Calculated properties

Cd2 F5 Tl1 (No. 63) by r²SCAN → ΔE_f -2.30 eV per atom
Pt5AuP (P4/mmm) by r²SCAN → ΔE_f -0.20 eV per atom
Sr2CaCu2O4Cl2 (I4/mmm) by r²SCAN → ΔE_f -2.24 eV per atom
C17H15NO4 (No. 1) by r²SCAN+rVV10 → ΔE_f -0.12 eV per atom
N1 P2 Sc6 (No. 14) by r²SCAN → ΔE_f -1.25 eV per atom
C3 Ca2 Fe2 (No. 12) by r²SCAN → ΔE_f 0.00 eV per atom
Ac1 K2 O4 Sr1 (No. 10) by r²SCAN → ΔE_f -2.36 eV per atom
Ca1 Cu6 Ga4 (No. 187) by r²SCAN → ΔE_f -0.18 eV per atom
Al2 Cu1 Ta1 (No. 123) by r²SCAN → ΔE_f -0.29 eV per atom
SrAu3Ge (I4mm) by r²SCAN → ΔE_f -0.54 eV per atom
Cd2 O6 Sn1 Zr1 (No. 146) by r²SCAN → ΔE_f -2.17 eV per atom
La1 O6 Pb2 Sb1 (No. 148) by r²SCAN → ΔE_f -2.00 eV per atom
Ni2 Ru1 Y8 (No. 12) by r²SCAN → ΔE_f -0.19 eV per atom
Ga1 In2 La5 (No. 55) by r²SCAN → ΔE_f -0.54 eV per atom
Fr2NiCl5 (P4/mmm) by r²SCAN+U+rVV10 → ΔE_f -1.48 eV per atom
As1 Pd1 Rb1 (No. 12) by r²SCAN+rVV10 → ΔE_f -0.49 eV per atom
Ga1 Ir1 Li1 V1 (No. 216) by r²SCAN → ΔE_f -0.58 eV per atom
Np3 O12 Pb1 Rb4 (No. 229) by r²SCAN+U → ΔE_f -2.61 eV per atom
Ba3SrAu4 (Im-3m) by r²SCAN → ΔE_f -0.76 eV per atom
Cu3Ag2In8 (Cmmm) by r²SCAN → ΔE_f 0.00 eV per atom
Fe4 Ni5 Pt2 (No. 12) by r²SCAN → ΔE_f -0.11 eV per atom
Tl2ErBr5 (C2/c) by r²SCAN+rVV10 → ΔE_f -1.54 eV per atom
Ge12 Pt4 Y1 (No. 204) by r²SCAN → ΔE_f -0.34 eV per atom
Ag5 Br12 Cu1 (No. 2) by r²SCAN+U+rVV10 → ΔE_f -0.32 eV per atom